1. wurtzite AlN in P63mc, Zr on Al's site next to a vacancy of Al, charge -1, spin 1/2, about C1 symmetry, nucleus: Al with 4 N at 1.87 to 1.90 Å, 1.87 Å from the atom with the most spin: HSE06 hybrid DFT (remark: the isotropic part lacks core polarization) a_iso(²⁷Al) -29.6 MHz, ²⁷Al dipolar hyperfine coupling b (A∥ = a_iso + 2b) 1.09 MHz
2. α-aluminium oxide in #167, point defect Os_Al, charge +3, spin 1, about C1 symmetry, nucleus: Al with 6 O at 1.78 to 2.17 Å, 2.92 Å from the atom with the most spin: r2SCAN on HSE06 geometries (remark: the isotropic part lacks core polarization) a_iso(²⁷Al) 6.67 MHz, ²⁷Al dipolar hyperfine coupling b (A∥ = a_iso + 2b) 1.10 MHz